First-principles data

Sn15MoTe16 in Im-3m
functional: r2SCAN+rVV10
site magnetic moment (max.): 2.83 Bohr magnetons
net magnetization: 0.05 T
abs((N_↑ − N_↓)/(N_↑ + N_↓)) at E_F: 84 %
energetic preference for ferromagnetism over the lowest-lying alternative ordering: 5 meV per magnetic atom

orthorhombic Ag8Hg3MnGe4O16 in Imm2, #44
functional: HSEsol
site magnetic moment (max.): 4.06 Bohr magnetons
net magnetization: 0.13 T

orthorhombic CoAs in Pnma, #62
functional: DFT (r2SCAN)
site magnetic moment (max.): 0.38 Bohr magnetons
net magnetization: 0.15 T
abs((N_↑ − N_↓)/(N_↑ + N_↓)) at E_F: 48 %
energetic preference for ferromagnetism over the lowest-lying alternative ordering: 11 meV per magnetic atom

tetragonal BaRhSn in P4/nmm, #129
functional: DFT (r2SCAN)
remark: the magnetic order is undecided
site magnetic moment (max.): 0.14 Bohr magnetons
net magnetization: 0.02 T
abs((N_↑ − N_↓)/(N_↑ + N_↓)) at E_F: 25 %
energetic preference for ferromagnetism over the lowest-lying alternative ordering: 0.0 meV per magnetic atom